We ran DFT-r2SCAN on tetragonal BaPt2Zn2 [I4/mmm] (+1.12% shear strain between [100] and [001]) and found that its N(E) within ~0.2 eV of EF is 0.339 states/eV per atom, its strain energy is 0.319 meV/atom and its σ_shear is 0.429 GPa.
We ran MS1 on Ta2CO [P3m1] (on the lattice of Ta2CN) and found that its N(E) within ~0.2 eV of EF is 0.155 states/eV per atom and its mean Fermi speed is 4.030 10⁵ m/s.
We ran vdW-DF3-opt1 on orthorhombic Ba2AuSb [Amm2] and found that its N(E) within ~0.2 eV of EF is 0.345 states/eV per atom, its mean Fermi speed is 2.343 10⁵ m/s and its E − E(Fm-3m) is 77.22 meV/atom.
We ran DFT-PBEsol on orthorhombic NbAu [Pmma] and found that its N(E) within ~0.2 eV of EF is 0.740 states/eV per atom, its GH is 66.11 GPa, its polycrystalline Young's modulus (Hill) is 178.9 GPa, its isotropic Poisson ratio (VRH) is 0.353, its aggregate compressional wave velocity VP is 4.523 km s⁻¹ and its polycrystalline transverse sound velocity is 2.154 km s⁻¹.
We ran DFT-HSE06 on Hf2Ti3Mn [R-3m] and found that its N(E) within ~0.2 eV of EF is 0.870 states/eV per atom, its GH is 53.91 GPa, its polycrystalline Young's modulus (Hill) is 142.1 GPa, its elastic modulus C11 is 222.3 GPa, its elastic modulus C12 is 89.75 GPa and its elastic modulus C13 is 82.40 GPa.
When orthorhombic V5Zn [Cmmm] is calculated with DFT-PBEsol, the N(E) within ~0.2 eV of EF is 1.138 states/eV per atom, the GH is 54.34 GPa, the polycrystalline Young's modulus (Hill) is 148.1 GPa, the Drude plasma energy ħω_p averaged over directions is 4.428 eV, the product of resistivity and electron mean free path, averaged over directions is 7.907 10⁻¹⁶ Ω m² and the isotropic Poisson ratio (VRH) is 0.363.
We ran DFT-r2SCAN on cubic ScPtPdIn [F-43m] (-1.2% biaxial strain in the (111) plane) and found that its N(E) within ~0.2 eV of EF is 0.445 states/eV per atom, its mean Fermi speed is 7.069 10⁵ m/s, its strain energy is 4.154 meV/atom and its mean in-plane stress (negative in compression) is -3.213 GPa.
We ran rVV10 on rhombohedral Mo4Se3 [R-3m] and found that its N(E) within ~0.2 eV of EF is 0.592 states/eV per atom.
We ran SCAN on orthorhombic NbCoMo4 [Cmm2] and found that its N(E) within ~0.2 eV of EF is 0.715 states/eV per atom.
We ran rSCAN on NbRu2 [P63/mmc] and found that its N(E) within ~0.2 eV of EF is 1.012 states/eV per atom.
We ran rVV10 on rhombohedral VSn2S3Se3 [R3] (-1.2% biaxial strain in the (0001) plane) and found that its N(E) within ~0.2 eV of EF is 0.321 states/eV per atom, its strain energy is 2.651 meV/atom and its mean in-plane stress (negative in compression) is -1.472 GPa.
We ran mBEEF on tetragonal IrCo3Al4 [P4/mmm] and found that its N(E) within ~0.2 eV of EF is 0.419 states/eV per atom.
When trigonal BaLa2Se3 [P-3m1] is calculated with MS0, the N(E) within ~0.2 eV of EF is 0.400 states/eV per atom.
When tetragonal Ir2PdGa3 [P4/mmm] is calculated with HSE12+SOC, the N(E) within ~0.2 eV of EF is 0.168 states/eV per atom.
When hexagonal V4In3 [P6/mmm] (on the lattice of Ti4In3) is calculated with DFT-r2SCAN (remark: doubtful), the N(E) within ~0.2 eV of EF is 0.734 states/eV per atom, the spin polarisation of the electronic states near the Fermi level is 34.39 % and the largest atomic spin magnetic moment is 2.369 μB.
We ran DFT-HSE06 on NbTi2MoB4 [Amm2] and found that its N(E) within ~0.2 eV of EF is 0.241 states/eV per atom.
We ran rev-vdW-DF2 on Lu4PAsBiSb [P2/m] and found that its N(E) within ~0.2 eV of EF is 0.172 states/eV per atom.
When orthorhombic MnFeInGa [Pmmm] is calculated with optB88-vdW, the N(E) within ~0.2 eV of EF is 0.780 states/eV per atom, the mean Fermi speed is 3.225 10⁵ m/s, the spin polarisation of the electronic states near the Fermi level is -42.19 % and the largest atomic spin magnetic moment is 2.796 μB.
When orthorhombic Zr2Fe2Al [Immm] is calculated with DFT-r2SCAN, the N(E) within ~0.2 eV of EF is 0.643 states/eV per atom.
When WTa2S5Te [P3m1] is calculated with r2SCAN+D3(BJ), the N(E) within ~0.2 eV of EF is 0.690 states/eV per atom.
When cubic MnFe2Al [Fm-3m] is calculated with DFT-r2SCAN (remark: not the ground state), the N(E) within ~0.2 eV of EF is 0.909 states/eV per atom, the mean Fermi speed is 2.662 10⁵ m/s, the spin polarisation of the electronic states near the Fermi level is -46.21 % and the largest atomic spin magnetic moment is 2.720 μB.
We ran DFT-HSE06 on cubic NiIn2 [Fm-3m] (+1% biaxial strain in the (001) plane) and found that its N(E) within ~0.2 eV of EF is 0.353 states/eV per atom, its mean Fermi speed is 12.32 10⁵ m/s, its strain energy is 2.476 meV/atom and its mean in-plane stress (negative in compression) is 1.869 GPa.
We ran optB86b-vdW on tetragonal Cu3Ag [I4/mmm] and found that its N(E) within ~0.2 eV of EF is 0.290 states/eV per atom and its mean Fermi speed is 11.02 10⁵ m/s.
When rhombohedral Sc2ZnAl3 [R-3m] (-0.75% biaxial strain in the (0001) plane) is calculated with DFT-PBEsol, the N(E) within ~0.2 eV of EF is 0.713 states/eV per atom, the strain energy is 1.318 meV/atom and the mean in-plane stress (negative in compression) is -1.678 GPa.